Simulation summary

Calculations on interstitial O at the Σ5 (210)[001] symmetric tilt grain boundary in fcc Cu (one O atom per 0.14 nm² of boundary, pulled along its normal at 0 K with the lateral lattice held, 30-site bicrystal 3.6 Å across at its narrowest with boundaries 12 Å apart, strain counted from the clean bicrystal's length) with r²SCAN (remark: less sure, as a step didn't converge; a rearranged structure's, as it gave way in part first, so it may depend much on the loading steps) yield a bond length of the Cu–Cu neighbors most stretched under load at peak stress of 5.97 Å.